intermetallic Fe5Co4Pd (110) surface (P4/m), 9.0 Å thick / HSE (remark: doubtful: it includes the strain energy of another functional's geometry) / surface energy σ 2.63 J/m2
intermetallic ZrIr6Al5 (010) surface (Cmmm), 12.5 Å thick / r²SCAN / surface energy σ 2.36 J/m2
AgCd2GaS4 (silver cadmium gallium sulfide) (I-42m), (100) surface, 5.7 Å thick / r²SCAN / surface energy σ 0.69 J/m2
Cd2SnS2Se (P3m1), (11-20) surface, 5.9 Å film / r2SCAN+D3(BJ) / surface energy σ 0.74 J/m2
KZn4P3 (potassium zinc phosphide) (R-3m), (11-20) surface, 8.0 Å thick / r2SCAN+rVV10 / surface energy σ 0.68 J/m2
Cd2HgTe3 (cadmium mercury telluride) (Cc), (010) surface, 13.8 Å thick / Stillinger-Weber (force field) / surface energy σ 0.50 J/m2
intermetallic Fe2Pt3Ni (110) surface (P4/mmm), 7.6 Å thick / EAM (force field) / surface energy σ 2.61 J/m2
In4GaAsSb4 (100) surface (I-4m2), 9.0 Å thick / GGA-PBEsol / surface energy σ 0.46 J/m2
CaBiO2I (100) surface (I4mm), 6.0 Å thick / optB86b-vdW (remark: doubtful: it includes the strain energy of another functional's geometry) / surface energy σ 0.99 J/m2
intermetallic FePtPdNi (100) surface (I-4m2), 3.8 Å thick / PET-OMat-S (machine-learned potential) / surface energy σ 1.88 J/m2
intermetallic TiTaMoRh (110) surface (F-43m), 4.4 Å thick / GGA-PBEsol / surface energy σ 2.61 J/m2
Hf6CuTe2 (P-62m), (10-10) surface, 6.5 Å film / MACE-MPA-0 (machine-learned potential) / surface energy σ 0.99 J/m2
intermetallic Nb4Ir5Zn (110) surface (P4/mmm), 8.1 Å thick / r2SCAN+SOC (remark: doubtful: it includes the strain energy of another functional's geometry) / surface energy σ 2.70 J/m2
LaScIn (P4/nmm), (001) surface, 7.8 Å film / r2SCAN+SOC / surface energy σ 0.56 J/m2
Li2CaAg2As2 (lithium calcium silver arsenide) (R-3m), (10-11) surface, 11.2 Å thick / HSE (remark: doubtful: it includes the strain energy of another functional's geometry) / surface energy σ 0.81 J/m2
intermetallic MnFe3Co (110) surface (Imm2), 6.0 Å thick / mBEEF (remark: doubtful: it includes the strain energy of another functional's geometry) / surface energy σ 1.95 J/m2
ZrWO4 (zirconium tungsten oxide) (I41/amd), (110) surface, 5.2 Å thick / r2SCAN+rVV10 / surface energy σ 1.65 J/m2
Ta2Nb4CN5 (100) surface (C2/m), 16.9 Å thick / GGA-PBEsol / surface energy σ 2.62 J/m2
intermetallic La5In3 (101) surface (I4/mcm), 5.5 Å thick / HISS (remark: doubtful: it includes the strain energy of another functional's geometry) / surface energy σ 0.81 J/m2
K4AgCl5 (potassium silver chloride) (I4), (100) surface, 4.8 Å thick / HSE / surface energy σ 0.16 J/m2
intermetallic FeCo4Pt5 (110) surface (Pmmm), 8.6 Å thick / HSE (remark: doubtful: it includes the strain energy of another functional's geometry) / surface energy σ 1.59 J/m2
Zr5C4N (001) surface (Immm), 16.4 Å thick / r2SCAN+D3(BJ)-ATM / surface energy σ 3.73 J/m2
pyrite-type platinum dioxide (110) surface, 10.4 Å thick / GGA-PBEsol / surface energy σ 1.84 J/m2
K5AuP2 (potassium gold phosphide) (R-3m), (11-20) surface, 11.1 Å thick / PET-OMat-S (machine-learned potential) / surface energy σ 0.27 J/m2
Mg2SSe (110) surface (I-42d), 8.2 Å thick / rSCAN (remark: doubtful: it includes the strain energy of another functional's geometry) / surface energy σ 0.58 J/m2
V7W2Mo2 (C2/m), (100) surface, 5.4 Å film / r²SCAN / surface energy σ 3.32 J/m2
Ca2YAu3 (Cmmm), (010) surface, 15.2 Å film / r²SCAN / surface energy σ 0.71 J/m2
Nb3MoAl2C2 (niobium molybdenum aluminum carbide) (P3m1), (11-20) surface, 7.7 Å thick / N12 (remark: doubtful: it includes the strain energy of another functional's geometry) / surface energy σ 2.92 J/m2
double perovskite LiLa2SbO6 (010) surface, 8.6 Å thick / vdW-DF-cx (remark: doubtful: it includes the strain energy of another functional's geometry) / surface energy σ 1.50 J/m2
Ba3IrC3N3 (0001) surface (P63/m), 11.4 Å thick / r2SCAN+SOC / surface energy σ 0.60 J/m2
BaCaSi (barium calcium silicide) (Pnma), (100) surface, 8.4 Å thick / MACE-MPA-0 (machine-learned potential) / surface energy σ 0.67 J/m2
cubic cesium potassium antimonide (110) surface, 9.1 Å thick / r²SCAN / surface energy σ 0.33 J/m2